## orthorhombic PtNiGeSi (Pmn21)
PW91 results
near-Fermi-level density of states (DOS, window half-width ≈ 0.2 eV): 0.290 states/eV per atom

## trigonal FeNiTe2 (11-20) (P-3m1), slab thickness = 3.9 Å
DFT-PBE results
remark: doubtful
near-Fermi-level density of states (DOS, window half-width ≈ 0.2 eV): 0.813 states/eV per atom

## α-Cr (001), slab thickness = 8.5 Å
DFT-r2SCAN results
remark: doubtful
near-Fermi-level density of states (DOS, window half-width ≈ 0.2 eV): 1.231 states/eV per atom

## Cu3Sn (P63/mmc), (0001) surface, 8.4 Å film
r2SCAN+SOC results
near-Fermi-level density of states (DOS, window half-width ≈ 0.2 eV): 0.271 states/eV per atom

## TiWO4 (I-4m2), (100) surface, 7.8 Å film
optB86b-vdW+U results
near-Fermi-level density of states (DOS, window half-width ≈ 0.2 eV): 0.147 states/eV per atom

## hexagonal Cu2SnBi (11-20) (P-6m2), slab thickness = 4.2 Å
optB88-vdW results
remark: doubtful
near-Fermi-level density of states (DOS, window half-width ≈ 0.2 eV): 0.416 states/eV per atom

## C54 TiSi2
DFT-PBE results
near-Fermi-level density of states (DOS, window half-width ≈ 0.2 eV): 0.365 states/eV per atom

## MnCoSi (Pnma), (010) surface, 7.1 Å film
DFT (LDA) results
near-Fermi-level density of states (DOS, window half-width ≈ 0.2 eV): 0.815 states/eV per atom
spin polarization near the Fermi level: -24.48 %
largest on-site spin moment: 2.919 Bohr magnetons

## bcc Nb (110), slab thickness = 18.7 Å
DFT-PBE results
near-Fermi-level density of states (DOS, window half-width ≈ 0.2 eV): 1.424 states/eV per atom

## monoclinic NbW2S6 (Cm)
r2SCAN+D3(BJ) results
near-Fermi-level density of states (DOS, window half-width ≈ 0.2 eV): 0.302 states/eV per atom

## bcc Mo (001), slab thickness = 6.3 Å
DFT-PBE results
near-Fermi-level density of states (DOS, window half-width ≈ 0.2 eV): 1.302 states/eV per atom

## γ-TiCu (P4/nmm), (101) surface, 8.3 Å film
DFT-PBE results
near-Fermi-level density of states (DOS, window half-width ≈ 0.2 eV): 1.032 states/eV per atom

## orthorhombic Ti2HfCN2 (010) (Imm2), slab thickness = 4.3 Å
DFT-r2SCAN results
remark: doubtful
near-Fermi-level density of states (DOS, window half-width ≈ 0.2 eV): 0.477 states/eV per atom

## orthorhombic Ta2VC3 (010) (Immm), slab thickness = 10.9 Å
optB88-vdW results
near-Fermi-level density of states (DOS, window half-width ≈ 0.2 eV): 0.464 states/eV per atom

## white tin (Sn), (100) facet, slab thickness = 11.9 Å
DFT-PBE results
remark: doubtful
near-Fermi-level density of states (DOS, window half-width ≈ 0.2 eV): 0.550 states/eV per atom

## Cr2In (I4/mmm), (110) surface, 6.4 Å film
DFT-r2SCAN results
near-Fermi-level density of states (DOS, window half-width ≈ 0.2 eV): 0.916 states/eV per atom

## monoclinic PdNiSi2 (100) (P21), slab thickness = 13.4 Å
DFT-PBEsol results
near-Fermi-level density of states (DOS, window half-width ≈ 0.2 eV): 0.393 states/eV per atom

## tetragonal IrRu2NiGe2 (P-4m2)
DFT-PBEsol results
near-Fermi-level density of states (DOS, window half-width ≈ 0.2 eV): 1.285 states/eV per atom

## rocksalt InN (001), slab thickness = 4.7 Å
RPBE results
remark: doubtful
near-Fermi-level density of states (DOS, window half-width ≈ 0.2 eV): 0.133 states/eV per atom

## trigonal CdMnTe2 (10-10) (P-3m1), slab thickness = 3.7 Å
DFT-PBE results
remark: not the ground state
near-Fermi-level density of states (DOS, window half-width ≈ 0.2 eV): 0.380 states/eV per atom
spin polarization near the Fermi level: 15.55 %
largest on-site spin moment: 4.111 Bohr magnetons

## rhombohedral AlBNSb (11-20) (R3m), slab thickness = 5.1 Å
DFT (LDA) results
near-Fermi-level density of states (DOS, window half-width ≈ 0.2 eV): 0.232 states/eV per atom

## tetragonal Fe2NiNO (I4mm)
DFT-PBE results
near-Fermi-level density of states (DOS, window half-width ≈ 0.2 eV): 0.829 states/eV per atom
spin polarization near the Fermi level: -57.81 %
largest on-site spin moment: 3.450 Bohr magnetons

## HfZrTaS6 (Cm), sheet, 1 layer
optB88-vdW results
near-Fermi-level density of states (DOS, window half-width ≈ 0.2 eV): 0.319 states/eV per atom

## tetragonal PtNi4Al5 (P4/mmm)
DFT-r2SCAN results
near-Fermi-level density of states (DOS, window half-width ≈ 0.2 eV): 0.401 states/eV per atom